Calculated properties

Formula & Space group & Method & Mixing energy relative to Sn$_2$Si$_3$ and Sn$_2$Ge$_3$ in the C2/m structure [meV atom⁻¹] \\
\hline
Sn4SiGe5 & Cm & DFT-HSE06 & 5.519 \\